Calculated properties

| Compound | Symmetry | System | Theory | Isotropic part of the ¹⁷O hyperfine tensor [MHz] | b(¹⁷O) in A∥ = a + 2b [MHz] | ¹⁷O CQ [MHz] | Spin-up minus spin-down electron count in the atom's Voronoi cell [electrons] |
|---|---|---|---|---|---|---|---|
| InGaZnO4 (IGZO) | P2/m | N atom occupying an O lattice site complexed with a N atom occupying an O lattice site, Ga and Zn ordered in rows, charge +3, spin 1/2, on the O site with 2 Ga and 2 Zn at a mean 1.99 Å and the O site with 1 Ga and 3 In at a mean 2.15 Å, about Cs symmetry, nucleus: O with 1 Zn at 1.94 Å and 3 In at 2.14 to 2.30 Å, 2.76 Å from the atom with the most spin, mean of 2 alike | PBEsol on HSE06 geometries | 0.04 | -3.92 | 1.59 | 0.024 |